DFT results

At the rev-vdW-DF2 level, ZrSiC₂ (space group R3m) shows a computed smallest direct gap of 0.915 eV.
According to r²SCAN, B₅P₃AsSb (space group R3m) (+3.6% [11̄00]/[0001] shear strain) (remark: without LO-TO splitting) has a maximum zone-center phonon frequency (no LO-TO splitting) of 809 cm⁻¹.
At the GGA-PBEsol level, Cs2TiI2Br4 (space group I4/mmm) shows a directionally averaged hole effective mass (harmonic mean) of 0.927 m₀, a Hill shear modulus of 6.01 GPa, a VRH-averaged elastic modulus E of 15.28 GPa, a C11 of 20.69 GPa, a C12 of 5.37 GPa and a C13 of 8.35 GPa.
According to GGA-PBEsol, CoCuAg₈ (space group Cmmm) (remark: not the ground state) has a density of electronic states g(E) within roughly 0.2 eV on either side of the Fermi level of 0.534 states/eV per atom, a spin polarization near E_F of -55.13 %, a Hill shear modulus of 41.78 GPa, a VRH-averaged elastic modulus E of 113.0 GPa, a largest on-site spin moment of 1.530 μ_B and an isotropic Poisson ratio (VRH) of 0.353.
At the r²SCAN level, VZrCN (space group R3̄m) (at the lattice parameters of VTiCN) shows a phonon-limited basal-plane resistivity at 300 K of 69.33 μΩ·cm, a c-axis ρ_e-ph at 300 K of 104.6 μΩ·cm, an e-ph coupling constant of 1.265 and a conduction-electron mean free path at 300 K of 2.222 nm.
At the DFT-LDA level, ordered Ta₀.₅Nb₀.₅Ni (space group P4/mmm) (remark: doubtful) shows a mean magnitude of the group velocity on the Fermi surface of 4.460 10⁵ m/s.
According to EAM (force field), WFe₂Ni (space group P4/mmm) (at 5 GPa) (remark: doubtful: it relaxed to a cell whose proportions differ from the given one's by over 8%) has a wavenumber of the lowest-lying optical phonon at the Brillouin zone centre (negative if imaginary) of 114.8 cm⁻¹.
According to HSE, Ti₂CAs (space group R3m) has a formation energy per atom of -0.98 eV/atom.